Computed values

Task: estimate the GGA-PBEsol result for BaSrTi2O6 [#44] (-1.2% strain applied along the [100] axis).
Answer: volume 12.2 Å³ per atom

Task: estimate the GFN1-xTB (tight binding) result for ordered Ga0.4Al0.6P [#119] (P = 6 GPa).
Answer: volume 20.3 Å³ per atom